DFT results

Within DFT-PBEsol, TaNbWMo (I4/mmm) is found to have a density of states within about 0.2 eV of the Fermi energy of 0.609 states/eV per atom.